Formula; Space group; System; Theory; Remark; Result
TiNb₃Ga₂; -; (010)-oriented slab, ≈13-Å-thick layer with the outermost Ga substituted by Zn, indices in the ordered crystal's lattice basis; BEEF-vdW; -; workfunction 4.03 eV
HfTi₂Al₂; P4/mbm; (100) surface plane, film thickness 3.7 Å; optB88-vdW; doubtful: it includes the strain energy of another functional's geometry; surface formation energy 2.03 J m-2